gaseous WCp(CO)⁻, singlet, anion of: carbonyl(cyclopentadienyl)tungsten by ωB97X-D3(BJ) (remark: a ground state's spin is unsure; the ion may have a lower form) → shortest centre–ligand W–C bond distance 1.899 angstrom, longest center-to-ligand W–C distance 2.384 angstrom, C–W–Cp(centroid) angle 119 deg
gaseous WCp(CO)2⁻, triplet, anion of: dicarbonyl(cyclopentadienyl)tungsten by ωB97X-D3(BJ) (remark: a ground state's spin is unsure) → shortest centre–ligand W–C bond distance 1.937 angstrom, longest center-to-ligand W–C distance 2.420 angstrom, ∠C–W–C 97 deg, minimum C–W–Cp angle 126 deg, maximum C–W–Cp angle 138 deg
gaseous WCpH, name: (cyclopentadienyl)hydridotungsten by ωB97X-D3(BJ) → shortest centre–ligand W–C bond distance 2.131 angstrom, longest center-to-ligand W–C distance 2.310 angstrom, distance from central W to ligand H 1.814 angstrom, ∠(Cp_cent–W–H) 171 deg
gaseous W(CO)5(NH3)⁺, doublet, cation of: amminepentacarbonyltungsten by ωB97X-D3(BJ) → shortest centre–ligand W–C bond distance 2.058 angstrom, longest center-to-ligand W–C distance 2.097 angstrom, W–N interatomic distance 2.293 angstrom, smallest carbon–tungsten–carbon angle 84 deg, largest angle subtended at W by two C atoms 179 deg, min ∠C-W-N 90 deg
gaseous WCpH2⁺, triplet, cation of: (cyclopentadienyl)dihydridotungsten by ωB97X-D3(BJ) → shortest centre–ligand W–C bond distance 2.258 angstrom, longest center-to-ligand W–C distance 2.429 angstrom, shortest centre–ligand W–H bond distance 1.683 angstrom, longest center-to-ligand W–H distance 1.764 angstrom, smallest Cp–W–H bond angle 95 deg, largest Cg–W–H angle (Cg = Cp ring centroid) 159 deg
gaseous WEtCl5⁺, doublet, rearranged, cation of: pentachloro(ethyl)tungsten by ωB97X-D3(BJ) → shortest W–C interatomic distance 3.610 angstrom, shortest W–Cl interatomic distance 2.199 angstrom
gaseous [WMe5]2 by PBE0-D3(BJ) → shortest centre–ligand W–C bond length 2.120 angstrom, largest W-C separation between central W and a ligand C 2.575 angstrom, intrinsic atomic orbital charge on the central W 1.32 e, q_Bader(W), central atom 1.91 e, distance between the two central atoms 2.694 angstrom